Simulation summary

the gas-phase protolysis Pt(acac)2 + HN(CH3)2 → Pt(N(CH3)2)(acac) + Hacac (Hacac: acetylacetone (enol), acac: acetylacetonate) was studied in transition-state theory with Eckart tunneling on ωB97M-V//ωB97X-D3(BJ) (remark: this method missed its lab check on rates), where its log₁₀ of the second-order rate constant (cm³ molecule⁻¹ s⁻¹) in the infinite-pressure limit at 100 °C equals -28.1, its log₁₀ of the second-order rate constant (cm³ molecule⁻¹ s⁻¹) in the infinite-pressure limit at 200 °C equals -24.3, its log₁₀ of the second-order rate constant (cm³ molecule⁻¹ s⁻¹) in the infinite-pressure limit at 300 °C equals -22.4 and its log₁₀ of the second-order rate constant (cm³ molecule⁻¹ s⁻¹) in the infinite-pressure limit at 400 °C equals -21.2.
the bimolecular gas-phase abstraction step Cl + Ta(CH3)3Cl2 → Ta(CH2)(CH3)2Cl2 + HCl was studied in transition-state theory with Eckart tunneling on r2SCAN-D4//ωB97X-D3(BJ) (remark: not checked against measurements; overstated, as the saddle lies below the reactants), where its log₁₀ of the second-order rate constant (cm³ molecule⁻¹ s⁻¹) in the infinite-pressure limit at 100 °C equals -9.4, its log₁₀ of the second-order rate constant (cm³ molecule⁻¹ s⁻¹) in the infinite-pressure limit at 200 °C equals -9.4, its log₁₀ of the second-order rate constant (cm³ molecule⁻¹ s⁻¹) in the infinite-pressure limit at 300 °C equals -9.3 and its log₁₀ of the second-order rate constant (cm³ molecule⁻¹ s⁻¹) in the infinite-pressure limit at 400 °C equals -9.3.
the gas-phase abstraction Ni(Me-amd)2 + CH3 → Ni(CH3NC(CH3)NCH2)(Me-amd) + CH4 (Me-amd: N,N'-dimethylacetamidinate) was studied in transition-state theory with Eckart tunneling on ωB97M-V//ωB97X-D3(BJ) (remark: not checked against measurements), where its log₁₀ of the second-order rate constant (cm³ molecule⁻¹ s⁻¹) in the infinite-pressure limit at 100 °C equals -17.0, its log₁₀ of the second-order rate constant (cm³ molecule⁻¹ s⁻¹) in the infinite-pressure limit at 200 °C equals -16.2, its log₁₀ of the second-order rate constant (cm³ molecule⁻¹ s⁻¹) in the infinite-pressure limit at 300 °C equals -15.6 and its log₁₀ of the second-order rate constant (cm³ molecule⁻¹ s⁻¹) in the infinite-pressure limit at 400 °C equals -15.1.
TiCl3I + HI → TiCl2I2 + HCl (gas-phase protonolysis) was studied in transition-state theory with Eckart tunneling on CCSD(T)//ωB97X-D3(BJ) (remark: the same calculation in ωB97M-V missed its lab check on rates; its basis overbinds saddles with such heavy atoms, so the barrier is probably too low), where its log₁₀ of the second-order rate constant (cm³ molecule⁻¹ s⁻¹) in the infinite-pressure limit at 100 °C equals -22.6, its log₁₀ of the second-order rate constant (cm³ molecule⁻¹ s⁻¹) in the infinite-pressure limit at 200 °C equals -20.6, its log₁₀ of the second-order rate constant (cm³ molecule⁻¹ s⁻¹) in the infinite-pressure limit at 300 °C equals -19.3 and its log₁₀ of the second-order rate constant (cm³ molecule⁻¹ s⁻¹) in the infinite-pressure limit at 400 °C equals -18.3.
SiH2ClN(CH3)2 + HCl → SiHCl2N(CH3)2 + H2 (gas-phase protonolysis) was studied in transition-state theory with Eckart tunneling on ωB97M-V//ωB97X-D3(BJ) (remark: this method missed its lab check on rates), where its log₁₀ of the second-order rate constant (cm³ molecule⁻¹ s⁻¹) in the infinite-pressure limit at 100 °C equals -31.5, its log₁₀ of the second-order rate constant (cm³ molecule⁻¹ s⁻¹) in the infinite-pressure limit at 200 °C equals -27.6, its log₁₀ of the second-order rate constant (cm³ molecule⁻¹ s⁻¹) in the infinite-pressure limit at 300 °C equals -25.0 and its log₁₀ of the second-order rate constant (cm³ molecule⁻¹ s⁻¹) in the infinite-pressure limit at 400 °C equals -23.1.
the gas-phase ligand exchange Rh(Me-amd)(CO)2 + SiH3N(CH3)2 → Rh(N(CH3)2)(CO)2 + SiH3N(C(CH3)(NCH3))(CH3) (Me-amd: N,N'-dimethylacetamidinate) was studied in transition-state theory with Eckart tunneling on r2SCAN-D4//ωB97X-D3(BJ) (remark: not checked against measurements; in ωB97M-V at 300 °C it's limited by the products' separation, so only an upper bound), where its log₁₀ of the second-order rate constant (cm³ molecule⁻¹ s⁻¹) in the infinite-pressure limit at 100 °C equals -23.4, its log₁₀ of the second-order rate constant (cm³ molecule⁻¹ s⁻¹) in the infinite-pressure limit at 200 °C equals -20.4, its log₁₀ of the second-order rate constant (cm³ molecule⁻¹ s⁻¹) in the infinite-pressure limit at 300 °C equals -18.6 and its log₁₀ of the second-order rate constant (cm³ molecule⁻¹ s⁻¹) in the infinite-pressure limit at 400 °C equals -17.9.
the gas-phase ligand exchange ZrF4 + BCl3 → ZrClF3 + BCl2F was studied in transition-state theory with Eckart tunneling on CCSD(T)//ωB97X-D3(BJ) (remark: not checked against measurements; overstated, as the saddle lies below the reactants; its basis overbinds saddles with such heavy atoms, so the barrier is probably too low), where its log₁₀ of the second-order rate constant (cm³ molecule⁻¹ s⁻¹) in the infinite-pressure limit at 100 °C equals -12.5, its log₁₀ of the second-order rate constant (cm³ molecule⁻¹ s⁻¹) in the infinite-pressure limit at 200 °C equals -12.8, its log₁₀ of the second-order rate constant (cm³ molecule⁻¹ s⁻¹) in the infinite-pressure limit at 300 °C equals -12.9 and its log₁₀ of the second-order rate constant (cm³ molecule⁻¹ s⁻¹) in the infinite-pressure limit at 400 °C equals -13.0.
Within transition-state theory with Eckart tunneling on ωB97M-V//ωB97X-D3(BJ), the gas-phase protonolysis Al(N(CH3)2)3 + CH3SH → Al(N(CH3)2)2(CH3S) + HN(CH3)2 (remark: this method missed its lab check on rates; overstated, as the saddle lies below the reactants) is found to have a log₁₀ of the second-order rate constant (cm³ molecule⁻¹ s⁻¹) in the infinite-pressure limit at 100 °C of -13.0, a log₁₀ of the second-order rate constant (cm³ molecule⁻¹ s⁻¹) in the infinite-pressure limit at 200 °C of -13.3, a log₁₀ of the second-order rate constant (cm³ molecule⁻¹ s⁻¹) in the infinite-pressure limit at 300 °C of -13.4 and a log₁₀ of the second-order rate constant (cm³ molecule⁻¹ s⁻¹) in the infinite-pressure limit at 400 °C of -13.5.
Within transition-state theory with Eckart tunneling on CCSD(T)//ωB97X-D3(BJ), Ta(CH3)2(OH)Cl2 + H2O → Ta(CH3)(OH)2Cl2 + CH4 (gas-phase protonolysis) (remark: the same calculation in ωB97M-V missed its lab check on rates; its basis overbinds saddles with such heavy atoms, so the barrier is probably too low) is found to have a log₁₀ of the second-order rate constant (cm³ molecule⁻¹ s⁻¹) in the infinite-pressure limit at 100 °C of -18.6, a log₁₀ of the second-order rate constant (cm³ molecule⁻¹ s⁻¹) in the infinite-pressure limit at 200 °C of -17.7, a log₁₀ of the second-order rate constant (cm³ molecule⁻¹ s⁻¹) in the infinite-pressure limit at 300 °C of -17.0 and a log₁₀ of the second-order rate constant (cm³ molecule⁻¹ s⁻¹) in the infinite-pressure limit at 400 °C of -16.5.
VOCl3 + BCl3 → V(BCl2O)Cl4 (addition, gas phase) was studied in transition-state theory with Eckart tunneling on r2SCAN-D4//ωB97X-D3(BJ) (remark: not checked against measurements; may be far slower at low pressure), where its log₁₀ of the second-order rate constant (cm³ molecule⁻¹ s⁻¹) in the infinite-pressure limit at 100 °C equals -20.7, its log₁₀ of the second-order rate constant (cm³ molecule⁻¹ s⁻¹) in the infinite-pressure limit at 200 °C equals -19.6, its log₁₀ of the second-order rate constant (cm³ molecule⁻¹ s⁻¹) in the infinite-pressure limit at 300 °C equals -18.8 and its log₁₀ of the second-order rate constant (cm³ molecule⁻¹ s⁻¹) in the infinite-pressure limit at 400 °C equals -18.3.
the gas-phase reaction MoO2(acac)2 + SiH3NHSiH3 → MoO(N(SiH3)2)(acac)2(OH) (second reactant: a molecular model of an imide bridge; surface modeled: silicon nitride; acac: acetylacetonate) was studied in transition-state theory with Eckart tunneling on PW6B95-D3(BJ)//ωB97X-D3(BJ) (remark: not checked against measurements; part of the path wasn't followed, so the barrier may be higher), where its log₁₀ of the second-order rate constant (cm³ molecule⁻¹ s⁻¹) in the infinite-pressure limit at 100 °C equals -32.9, its log₁₀ of the second-order rate constant (cm³ molecule⁻¹ s⁻¹) in the infinite-pressure limit at 200 °C equals -29.6, its log₁₀ of the second-order rate constant (cm³ molecule⁻¹ s⁻¹) in the infinite-pressure limit at 300 °C equals -27.3 and its log₁₀ of the second-order rate constant (cm³ molecule⁻¹ s⁻¹) in the infinite-pressure limit at 400 °C equals -25.7.
the gas-phase ligand exchange SiCl(CH3)3 + GeH4 → SiHCl(CH3)2 + GeH3CH3 was studied in transition-state theory with Eckart tunneling on r2SCAN-D4//ωB97X-D3(BJ) (remark: not checked against measurements), where its log₁₀ of the second-order rate constant (cm³ molecule⁻¹ s⁻¹) in the infinite-pressure limit at 100 °C equals -57.2, its log₁₀ of the second-order rate constant (cm³ molecule⁻¹ s⁻¹) in the infinite-pressure limit at 200 °C equals -48.0, its log₁₀ of the second-order rate constant (cm³ molecule⁻¹ s⁻¹) in the infinite-pressure limit at 300 °C equals -42.0 and its log₁₀ of the second-order rate constant (cm³ molecule⁻¹ s⁻¹) in the infinite-pressure limit at 400 °C equals -37.8.
Within transition-state theory with Eckart tunneling on r2SCAN-D4//ωB97X-D3(BJ), the gas-phase ligand exchange Zr(N(CH3)2)4 + BH3 → ZrH(N(CH3)2)3 + BH2N(CH3)2 (remark: not checked against measurements; in ωB97M-V at 300 °C it's limited by collisions, so only an upper bound; a lower saddle may exist; overstated, as the saddle lies below the reactants; the pair may be trapped as a complex) is found to have a log₁₀ of the second-order rate constant (cm³ molecule⁻¹ s⁻¹) in the infinite-pressure limit at 100 °C of -9.2, a log₁₀ of the second-order rate constant (cm³ molecule⁻¹ s⁻¹) in the infinite-pressure limit at 200 °C of -9.2, a log₁₀ of the second-order rate constant (cm³ molecule⁻¹ s⁻¹) in the infinite-pressure limit at 300 °C of -9.1 and a log₁₀ of the second-order rate constant (cm³ molecule⁻¹ s⁻¹) in the infinite-pressure limit at 400 °C of -9.1.
Within transition-state theory with Eckart tunneling on PW6B95-D3(BJ)//ωB97X-D3(BJ), the ligand-exchange pathway from MoOCl4 + Ga(CH3)3 to MoO(CH3)Cl3 + Ga(CH3)2Cl in the gas phase (remark: not checked against measurements; overstated, as the saddle lies below the reactants) is found to have a log₁₀ of the second-order rate constant (cm³ molecule⁻¹ s⁻¹) in the infinite-pressure limit at 100 °C of -15.0, a log₁₀ of the second-order rate constant (cm³ molecule⁻¹ s⁻¹) in the infinite-pressure limit at 200 °C of -15.1, a log₁₀ of the second-order rate constant (cm³ molecule⁻¹ s⁻¹) in the infinite-pressure limit at 300 °C of -15.1 and a log₁₀ of the second-order rate constant (cm³ molecule⁻¹ s⁻¹) in the infinite-pressure limit at 400 °C of -15.1.
Within transition-state theory with Eckart tunneling on CCSD(T)//ωB97X-D3(BJ), TiFI3 + HF → TiF2I2 + HI (gas-phase protonolysis) (remark: the same calculation in ωB97M-V missed its lab check on rates; its basis overbinds saddles with such heavy atoms, so the barrier is probably too low) is found to have a log₁₀ of the second-order rate constant (cm³ molecule⁻¹ s⁻¹) in the infinite-pressure limit at 100 °C of -18.8, a log₁₀ of the second-order rate constant (cm³ molecule⁻¹ s⁻¹) in the infinite-pressure limit at 200 °C of -17.5, a log₁₀ of the second-order rate constant (cm³ molecule⁻¹ s⁻¹) in the infinite-pressure limit at 300 °C of -16.6 and a log₁₀ of the second-order rate constant (cm³ molecule⁻¹ s⁻¹) in the infinite-pressure limit at 400 °C of -15.9.
Within transition-state theory with Eckart tunneling on ωB97M-V//ωB97X-D3(BJ), the gas-phase protolysis BBrI2 + HI → BI3 + HBr (remark: this method missed its lab check on rates) is found to have a log₁₀ of the second-order rate constant (cm³ molecule⁻¹ s⁻¹) in the infinite-pressure limit at 100 °C of -27.0, a log₁₀ of the second-order rate constant (cm³ molecule⁻¹ s⁻¹) in the infinite-pressure limit at 200 °C of -24.2, a log₁₀ of the second-order rate constant (cm³ molecule⁻¹ s⁻¹) in the infinite-pressure limit at 300 °C of -22.3 and a log₁₀ of the second-order rate constant (cm³ molecule⁻¹ s⁻¹) in the infinite-pressure limit at 400 °C of -21.0.
Within transition-state theory with Eckart tunneling on ωB97M-V//ωB97X-D3(BJ), the gas-phase protonolysis Mo(N(CH3)2)4 + N2H4 → Mo(N(CH3)2)3(NH2NH) + HN(CH3)2 (remark: this method missed its lab check on rates) is found to have a log₁₀ of the second-order rate constant (cm³ molecule⁻¹ s⁻¹) in the infinite-pressure limit at 100 °C of -21.1, a log₁₀ of the second-order rate constant (cm³ molecule⁻¹ s⁻¹) in the infinite-pressure limit at 200 °C of -19.8, a log₁₀ of the second-order rate constant (cm³ molecule⁻¹ s⁻¹) in the infinite-pressure limit at 300 °C of -18.9 and a log₁₀ of the second-order rate constant (cm³ molecule⁻¹ s⁻¹) in the infinite-pressure limit at 400 °C of -18.1.
the gas-phase abstraction Cu(P(CH3)3)Cp + CH3 → Cu(P(CH2)(CH3)2)Cp + CH4 was studied in transition-state theory with Eckart tunneling on PBE0-D3(BJ)//ωB97X-D3(BJ) (remark: not checked against measurements), where its log₁₀ of the second-order rate constant (cm³ molecule⁻¹ s⁻¹) in the infinite-pressure limit at 100 °C equals -17.3, its log₁₀ of the second-order rate constant (cm³ molecule⁻¹ s⁻¹) in the infinite-pressure limit at 200 °C equals -16.6, its log₁₀ of the second-order rate constant (cm³ molecule⁻¹ s⁻¹) in the infinite-pressure limit at 300 °C equals -16.1 and its log₁₀ of the second-order rate constant (cm³ molecule⁻¹ s⁻¹) in the infinite-pressure limit at 400 °C equals -15.6.
Within transition-state theory with Eckart tunneling on ωB97M-V//ωB97X-D3(BJ), the gas-phase insertion pathway from AlCl3 + GeH2 to Al(GeH2Cl)Cl2 (remark: this method missed its lab check on rates; in ωB97M-V at 300 °C it's limited by collisions, so only an upper bound; overstated, as the saddle lies below the reactants; may be far slower at low pressure) is found to have a log₁₀ of the second-order rate constant (cm³ molecule⁻¹ s⁻¹) in the infinite-pressure limit at 100 °C of -9.5, a log₁₀ of the second-order rate constant (cm³ molecule⁻¹ s⁻¹) in the infinite-pressure limit at 200 °C of -9.4, a log₁₀ of the second-order rate constant (cm³ molecule⁻¹ s⁻¹) in the infinite-pressure limit at 300 °C of -9.4 and a log₁₀ of the second-order rate constant (cm³ molecule⁻¹ s⁻¹) in the infinite-pressure limit at 400 °C of -9.4.
Within transition-state theory with Eckart tunneling on ωB97M-V//ωB97X-D3(BJ), the gas-phase EtCp protonolysis (EtCp)Rh(CO)2 + CH3SH → Rh(CH3S)(CO)2 + EtCpH (EtCpH: 1-ethylcyclopentadiene) (remark: this method missed its lab check on rates; part of the path wasn't followed, so the barrier may be higher) is found to have a log₁₀ of the second-order rate constant (cm³ molecule⁻¹ s⁻¹) in the infinite-pressure limit at 100 °C of -26.4, a log₁₀ of the second-order rate constant (cm³ molecule⁻¹ s⁻¹) in the infinite-pressure limit at 200 °C of -24.0, a log₁₀ of the second-order rate constant (cm³ molecule⁻¹ s⁻¹) in the infinite-pressure limit at 300 °C of -22.4 and a log₁₀ of the second-order rate constant (cm³ molecule⁻¹ s⁻¹) in the infinite-pressure limit at 400 °C of -21.3.
the bimolecular gas-phase abstraction step H + Ta(CH3)3Cl2 → Ta(CH2)(CH3)2Cl2 + H2 was studied in transition-state theory with Eckart tunneling on PBE0-D3(BJ)//ωB97X-D3(BJ) (remark: not checked against measurements), where its log₁₀ of the second-order rate constant (cm³ molecule⁻¹ s⁻¹) in the infinite-pressure limit at 100 °C equals -12.1, its log₁₀ of the second-order rate constant (cm³ molecule⁻¹ s⁻¹) in the infinite-pressure limit at 200 °C equals -11.7, its log₁₀ of the second-order rate constant (cm³ molecule⁻¹ s⁻¹) in the infinite-pressure limit at 300 °C equals -11.4 and its log₁₀ of the second-order rate constant (cm³ molecule⁻¹ s⁻¹) in the infinite-pressure limit at 400 °C equals -11.1.
Within transition-state theory with Eckart tunneling on ωB97M-V//ωB97X-D3(BJ), the gas-phase protolysis Ni(CH2CHCH2)Cp + CH3C(O)OH → Ni(CH2CHCH2)(CH3C(O)O) + CpH (remark: this method missed its lab check on rates; part of the path wasn't followed, so the barrier may be higher) is found to have a log₁₀ of the second-order rate constant (cm³ molecule⁻¹ s⁻¹) in the infinite-pressure limit at 100 °C of -23.7, a log₁₀ of the second-order rate constant (cm³ molecule⁻¹ s⁻¹) in the infinite-pressure limit at 200 °C of -22.0, a log₁₀ of the second-order rate constant (cm³ molecule⁻¹ s⁻¹) in the infinite-pressure limit at 300 °C of -20.8 and a log₁₀ of the second-order rate constant (cm³ molecule⁻¹ s⁻¹) in the infinite-pressure limit at 400 °C of -19.9.
Within transition-state theory with Eckart tunneling on r2SCAN-D4//ωB97X-D3(BJ), the ligand-exchange pathway from HfHF3 + SiH4 to HfH2F2 + SiH3F in the gas phase (remark: not checked against measurements) is found to have a log₁₀ of the second-order rate constant (cm³ molecule⁻¹ s⁻¹) in the infinite-pressure limit at 100 °C of -26.7, a log₁₀ of the second-order rate constant (cm³ molecule⁻¹ s⁻¹) in the infinite-pressure limit at 200 °C of -23.8, a log₁₀ of the second-order rate constant (cm³ molecule⁻¹ s⁻¹) in the infinite-pressure limit at 300 °C of -22.0 and a log₁₀ of the second-order rate constant (cm³ molecule⁻¹ s⁻¹) in the infinite-pressure limit at 400 °C of -20.6.
Within transition-state theory with Eckart tunneling on PW6B95-D3(BJ)//ωB97X-D3(BJ), the gas-phase ligand exchange InF3 + GeH4 → InHF2 + GeH3F (remark: not checked against measurements) is found to have a log₁₀ of the second-order rate constant (cm³ molecule⁻¹ s⁻¹) in the infinite-pressure limit at 100 °C of -14.2, a log₁₀ of the second-order rate constant (cm³ molecule⁻¹ s⁻¹) in the infinite-pressure limit at 200 °C of -13.9, a log₁₀ of the second-order rate constant (cm³ molecule⁻¹ s⁻¹) in the infinite-pressure limit at 300 °C of -13.6 and a log₁₀ of the second-order rate constant (cm³ molecule⁻¹ s⁻¹) in the infinite-pressure limit at 400 °C of -13.4.
Within transition-state theory with Eckart tunneling on PW6B95-D3(BJ)//ωB97X-D3(BJ), the gas-phase reaction MoH2Cp2 + Si(NH2)(OSiH3)3 → MoH(NHSi(OSiH3)3)Cp2 + H2 (second reactant: a molecular model of an amino group on oxide; surface modeled: silicon oxynitride) (remark: not checked against measurements) is found to have a log₁₀ of the second-order rate constant (cm³ molecule⁻¹ s⁻¹) in the infinite-pressure limit at 100 °C of -48.6, a log₁₀ of the second-order rate constant (cm³ molecule⁻¹ s⁻¹) in the infinite-pressure limit at 200 °C of -42.1, a log₁₀ of the second-order rate constant (cm³ molecule⁻¹ s⁻¹) in the infinite-pressure limit at 300 °C of -37.8 and a log₁₀ of the second-order rate constant (cm³ molecule⁻¹ s⁻¹) in the infinite-pressure limit at 400 °C of -34.7.
Within transition-state theory with Eckart tunneling on r2SCAN-D4//ωB97X-D3(BJ), the gas-phase protolysis MoH2Cp2 + (CH3)2NNH2 → MoH(CH3N(CH3)NH)Cp2 + H2 (remark: the same calculation in ωB97M-V missed its lab check on rates) is found to have a log₁₀ of the second-order rate constant (cm³ molecule⁻¹ s⁻¹) in the infinite-pressure limit at 100 °C of -49.3, a log₁₀ of the second-order rate constant (cm³ molecule⁻¹ s⁻¹) in the infinite-pressure limit at 200 °C of -42.2, a log₁₀ of the second-order rate constant (cm³ molecule⁻¹ s⁻¹) in the infinite-pressure limit at 300 °C of -37.5 and a log₁₀ of the second-order rate constant (cm³ molecule⁻¹ s⁻¹) in the infinite-pressure limit at 400 °C of -34.1.
the gas-phase reaction between Ta(CH3)3Cl2 and GeH3 yielding Ta(CH3)3Cl and GeH3Cl by abstraction was studied in transition-state theory with Eckart tunneling on ωB97M-V//ωB97X-D3(BJ) (remark: not checked against measurements; a structure keeps a stray imaginary mode; strong spin-orbit coupling is left out), where its log₁₀ of the second-order rate constant (cm³ molecule⁻¹ s⁻¹) in the infinite-pressure limit at 100 °C equals -17.0, its log₁₀ of the second-order rate constant (cm³ molecule⁻¹ s⁻¹) in the infinite-pressure limit at 200 °C equals -16.3, its log₁₀ of the second-order rate constant (cm³ molecule⁻¹ s⁻¹) in the infinite-pressure limit at 300 °C equals -15.8 and its log₁₀ of the second-order rate constant (cm³ molecule⁻¹ s⁻¹) in the infinite-pressure limit at 400 °C equals -15.4.
Within transition-state theory with Eckart tunneling on PW6B95-D3(BJ)//ωB97X-D3(BJ), WBr5 + HI → WBr4I + HBr (gas-phase protonolysis) (remark: the same calculation in ωB97M-V missed its lab check on rates; strong spin-orbit coupling is left out) is found to have a log₁₀ of the second-order rate constant (cm³ molecule⁻¹ s⁻¹) in the infinite-pressure limit at 100 °C of -15.3, a log₁₀ of the second-order rate constant (cm³ molecule⁻¹ s⁻¹) in the infinite-pressure limit at 200 °C of -15.0, a log₁₀ of the second-order rate constant (cm³ molecule⁻¹ s⁻¹) in the infinite-pressure limit at 300 °C of -14.8 and a log₁₀ of the second-order rate constant (cm³ molecule⁻¹ s⁻¹) in the infinite-pressure limit at 400 °C of -14.6.
Within transition-state theory with Eckart tunneling on ωB97M-V//ωB97X-D3(BJ), the gas-phase abstraction Cu(iPr-amd) + H → Cu(CH3CH(CH2)NC(CH3)NCH(CH3)CH3) + H2 (iPr-amd: N,N'-diisopropylacetamidinate) (remark: not checked against measurements; the pair may be trapped as a complex) is found to have a log₁₀ of the second-order rate constant (cm³ molecule⁻¹ s⁻¹) in the infinite-pressure limit at 100 °C of -13.2.
Within transition-state theory with Eckart tunneling on PW6B95-D3(BJ)//ωB97X-D3(BJ), the gas-phase protolysis TaH3Cp2 + CH3C(O)OH → TaH2(CH3C(O)O)Cp2 + H2 (remark: the same calculation in ωB97M-V missed its lab check on rates; part of the path wasn't followed, so the barrier may be higher) is found to have a log₁₀ of the second-order rate constant (cm³ molecule⁻¹ s⁻¹) in the infinite-pressure limit at 100 °C of -26.4, a log₁₀ of the second-order rate constant (cm³ molecule⁻¹ s⁻¹) in the infinite-pressure limit at 200 °C of -24.0, a log₁₀ of the second-order rate constant (cm³ molecule⁻¹ s⁻¹) in the infinite-pressure limit at 300 °C of -22.4 and a log₁₀ of the second-order rate constant (cm³ molecule⁻¹ s⁻¹) in the infinite-pressure limit at 400 °C of -21.2.
RuOClF3 + HCl → RuOCl2F2 + HF (gas-phase protonolysis) was studied in transition-state theory with Eckart tunneling on r2SCAN-D4//ωB97X-D3(BJ) (remark: the same calculation in ωB97M-V missed its lab check on rates), where its log₁₀ of the second-order rate constant (cm³ molecule⁻¹ s⁻¹) in the infinite-pressure limit at 100 °C equals -16.3, its log₁₀ of the second-order rate constant (cm³ molecule⁻¹ s⁻¹) in the infinite-pressure limit at 200 °C equals -15.7, its log₁₀ of the second-order rate constant (cm³ molecule⁻¹ s⁻¹) in the infinite-pressure limit at 300 °C equals -15.3 and its log₁₀ of the second-order rate constant (cm³ molecule⁻¹ s⁻¹) in the infinite-pressure limit at 400 °C equals -15.0.
Within transition-state theory with Eckart tunneling on PW6B95-D3(BJ)//ωB97X-D3(BJ), the gas-phase protolysis YCp3 + N2H4 → Y(NH2NH)Cp2 + CpH (remark: the same calculation in ωB97M-V missed its lab check on rates) is found to have a log₁₀ of the second-order rate constant (cm³ molecule⁻¹ s⁻¹) in the infinite-pressure limit at 100 °C of -22.2, a log₁₀ of the second-order rate constant (cm³ molecule⁻¹ s⁻¹) in the infinite-pressure limit at 200 °C of -20.5, a log₁₀ of the second-order rate constant (cm³ molecule⁻¹ s⁻¹) in the infinite-pressure limit at 300 °C of -19.3 and a log₁₀ of the second-order rate constant (cm³ molecule⁻¹ s⁻¹) in the infinite-pressure limit at 400 °C of -18.4.